First-principles data

Crystal  System  Theory  Remark  Result
H-terminated Ge(100)-(2×1) (one H per dimer atom)  etch step (*Ge)2(*GeH)GeBr + Br2(g) → (*Ge)2GeBr2 + *GeHBr (Br2 breaking the Ge-Ge dimer bond), 1.28 nm² cell  r²SCAN+rVV10  not checked against measurements  ΔE_ads prior to reaction (< 0 when bound) -0.43 eV; reaction energy from separated reactants to product -2.25 eV
α-cristobalite SiO₂(101) at a hydroxyl coverage of 4.9 nm⁻² (one OH per silanol Si)  reaction Ga-O-H* + ZrCl4 → Ga-O-ZrCl3* + HCl (next cycle's ligand exchange; following O-H* + GaMe3 → O-GaMe2* + CH4 and then O-GaMe2* + H2O → O-GaMe(OH)* + CH4 and then O-GaMe(OH)* + H2O → O-Ga(OH)2* + CH4; the grafted Ga is bonded to one O and one OH of the surface), 1.63 nm² cell  RPBE//r²SCAN+rVV10  not checked against measurements; the starting surface has a lower form  ΔE_ads of the pre-reaction complex (negative when bound) -0.36 eV; energy of reaction ΔEr (reactants and products both separated) 0.20 eV; reaction energy from separated reactants to separated products at the most favorable site found 0.18 eV; energy change on going from infinitely separated reactants to surface-bound products, before any desorb 0.47 eV; volatile by-product desorption energy -0.27 eV
slab of Si(111) whose top-layer atoms are each capped with one H  etch step (*Si)3Si(OCH3) + HCl(g) → (*Si)2SiCl(OCH3) + *SiH (HCl breaking the Si-Si back bond), 1.15 nm² cell  RPBE//r²SCAN+rVV10  not checked against measurements  ΔE_ads prior to reaction (< 0 when bound) -0.04 eV; reaction energy from separated reactants to product 0.51 eV
bixbyite In₂O₃(111) with a bridging hydroxyl coverage of 3.4 OH/nm²  reaction O-InCl2* + H2O → O-InCl(OH)* + HCl (co-reactant's ligand exchange; following O-H* + InCl3 → O-InCl2* + HCl; the grafted In is bonded to one O and one OH of the surface), 1.78 nm² cell  ωB97M-V//r²SCAN+rVV10  not checked against measurements  adsorption energy of the reactant before it reacts (negative values mean binding) -1.04 eV; E_rxn (separated products vs. separated reactants) 0.90 eV; reaction energy excluding product desorption (separated reactants to adsorbed products) 0.66 eV; energy of desorption of the gaseous product 0.24 eV